Calculated properties

Crystal  Case  Theory  Remark  Shortest distance from the molecule's H to the surface's Hf [Å]
amorphous HfO2 (6.7 OH/nm²) after the reaction Ru(dmbd)(CO)3 → Ru(dmbd)(CO)2* + CO  H2 adsorbed, 1.19 nm² supercell  r2SCAN+rVV10  one patch of a glass that a learned potential made; the precursor's own reaction is doubtful  2.85